Crystal; Theory; Remark; ΔG of adsorption at 200 °C and a pressure of 10 Pa, harmonic adsorbate model [eV]; ΔG of adsorption at 300 °C and a pressure of 10 Pa, harmonic adsorbate model [eV]; ΔG of adsorption at 400 °C and a pressure of 10 Pa, harmonic adsorbate model [eV]
PF₃/Mo(110); RPBE//rev-vdW-DF2; the same calculation in rev-vdW-DF2 missed its lab check on binding energies; 0.33; 0.58; 0.82